DFT results

formula; space group; system; functional; remark; result
CaCu5-type SrPt₅; -; -; r²SCAN+rVV10+SOC; -; heat of formation -0.54 eV per atom
monoclinic Rb₂CAs₂; C2/m; -; HSE; -; theoretical energy gap 1.99 eV
rhombohedral In₆AlAs₆Sb; R3m; under 4 GPa pressure; PET-MAD-S 1.6 (machine-learned potential); -; lowest optical phonon frequency at Γ (imaginary shown as negative) 22.02 cm-1
orthorhombic ordered Sc₀.₆₂₅Ga₀.₃₇₅N; Pmmm; -; GGA-PBEsol; without LO-TO splitting; highest phonon wavenumber at q = 0 (without LO–TO splitting) 679 cm-1
orthorhombic IrRhIn₂; Pmmm; -; r²SCAN; -; "a-axis length 3.105 Å; lattice constant b 3.440 Å; c-axis lattice parameter 6.217 Å; mass per unit volume 13.12 g/cm^3; mean nearest-neighbor separation 2.788 Å"
orthorhombic VMoP₂; Imm2; -; GGA-PBEsol; -; average volume per atom 13.5 A^3/atom
cubic AgCu₄Sn; F-43m; -; PET-MAD-S 1.6 (machine-learned potential); without LO-TO splitting; highest phonon wavenumber at q = 0 (without LO–TO splitting) 308 cm-1
Ti6Ga2BC; Fm-3m; -; GGA-PBEsol; -; incompressibility 152 GPa
CsYSe2; P-3m1; -; HSE; -; heat of formation -1.93 eV per atom
tetragonal TaAgAl; I4mm; with the lattice vectors of TaPtAl; r²SCAN; -; "phonon-limited basal-plane resistivity at room temperature 19.52 μΩ·cm; c-axis resistivity due to electron-phonon scattering at room temperature 70.98 μΩ·cm; electron-phonon coupling constant λ 0.488; electronic mean free path ℓ at room temperature 7.354 nm"
orthorhombic ZnPt₂In; Pmm2; (010)-plane biaxial strain: +1%, cell clamped out of plane; GGA-PBEsol; -; lowest optical phonon frequency at Γ (imaginary shown as negative) 49.05 cm-1
orthorhombic HfMoN₂; Pmma; -; PET-OMAD-S (machine-learned potential); -; incompressibility 286 GPa